Computed values

According to WC, the (110) face of Ti2Ag5 [I4/mmm] (film thickness 6.1 Å) (remark: doubtful: it includes the strain energy of another functional's geometry) has a surface energy of 1.64 J/m2.
At the DFT (r2SCAN) level, the (100) face of TlSe-type thallium monosulfide (film thickness 11.5 Å) shows a surface energy of 0.21 J/m2.
According to PET-OMat-S (machine-learned potential), the (11-20) surface of KLiS [P63/mmc] (6.2 Å film) has a surface energy of 0.47 J/m2.
At the DFT (r2SCAN) level, the (10-10) face of δ-Pd2Al3 (film thickness 7.3 Å) shows a surface energy of 1.91 J/m2.